First-principles data

* gas-phase dissociation BH2(vinyl)⁺ → BH(vinyl) + H⁺: ωB97M-V//ωB97X-D3(BJ) (remark: not checked against measurements) 0 K dissociation energy 7.97 eV